{"formula": "Zr3C2", "sg": "P-3m1", "xc": "DFT (PBEsol)", "volume per atom [Å³/atom]": 15.3}
{"formula": "IrHfLiGe", "sg": "F-43m", "xc": "DFT (PBEsol)", "volume per atom [Å³/atom]": 14.9}
{"formula": "Heusler Pd2MgSb", "xc": "PET-OMAD-S (machine-learned potential)", "volume per atom [Å³/atom]": 16.8}
{"formula": "In3LiSc3Si2", "sg": "P-62m", "xc": "r2SCAN+D3(BJ)-ATM+SOC", "volume per atom [Å³/atom]": 19.1}
{"formula": "Ir7Mo", "sg": "Fm-3m", "xc": "BEEF-vdW", "volume per atom [Å³/atom]": 14.7}
{"formula": "SnHfS4", "sg": "P-3m1", "case": "1/1 superlattice", "xc": "r2SCAN+D3(BJ)", "volume per atom [Å³/atom]": 22.7}
{"formula": "PdSrP", "sg": "I41md", "case": "uniaxial [100] strain of -1%", "xc": "DFT-LDA", "volume per atom [Å³/atom]": 20.6}
{"formula": "MoKCs2BrF5", "sg": "I4mm", "xc": "HSEsol", "volume per atom [Å³/atom]": 23.3}
{"formula": "Rb4SnGe3Sb2Bi2", "sg": "Cm", "xc": "hybrid DFT (HSE06)", "volume per atom [Å³/atom]": 36.5}
{"formula": "Ni2Mo", "sg": "Fd-3m", "xc": "DFT-LDA", "volume per atom [Å³/atom]": 11.5}
{"formula": "Zn2CdCu3S6", "sg": "P3m1", "xc": "DFT (r2SCAN)", "volume per atom [Å³/atom]": 19.2}
{"formula": "Fe2LaSi2", "sg": "I4/mmm", "xc": "DFT (r2SCAN)", "volume per atom [Å³/atom]": 16.3}
{"formula": "CaSrSb", "sg": "I4/mmm", "xc": "BEEF-vdW", "volume per atom [Å³/atom]": 35.4}
{"formula": "SnLa2Ge", "sg": "Pm", "xc": "DFT (PBEsol)", "volume per atom [Å³/atom]": 28.5}
{"formula": "GaInP2", "sg": "Cmmm", "case": "at 1.5 GPa", "xc": "GFN1-xTB (tight binding)", "volume per atom [Å³/atom]": 24.9}
{"formula": "Cd2HgSSe2", "sg": "Cm", "xc": "SG4", "volume per atom [Å³/atom]": 27.3}
{"formula": "Ta6O", "sg": "C2/m", "case": "ε_biax = -2.4% in the (001) plane", "xc": "hybrid DFT (HSE06)", "volume per atom [Å³/atom]": 15.8}
{"formula": "PtZrHfS6", "sg": "P3m1", "xc": "r2SCAN+D3(BJ)", "volume per atom [Å³/atom]": 21.2}
{"formula": "ZnLa2Ca", "sg": "P4/mmm", "case": "ε_biax = -0.8% in the (100) plane", "xc": "DFT (PBEsol)", "volume per atom [Å³/atom]": 31.1}
{"formula": "CoCd4", "sg": "I4/m", "xc": "hybrid DFT (HSE06)", "volume per atom [Å³/atom]": 18.9}
{"formula": "Pd4Ge", "sg": "P2/m", "xc": "MACE-MPA-0 (machine-learned potential)", "volume per atom [Å³/atom]": 16.3}
{"formula": "ZrSn2S3Se3", "sg": "P3m1", "case": "-1% biaxial strain in the (0001) plane", "xc": "rVV10", "volume per atom [Å³/atom]": 24.9}
{"formula": "AlScN2", "sg": "R-3m", "case": "at 4 GPa", "xc": "DFT (PBEsol)", "volume per atom [Å³/atom]": 9.6}
{"formula": "SnRb2H6", "sg": "Fm-3m", "xc": "r2SCAN+SOC", "volume per atom [Å³/atom]": 17.3}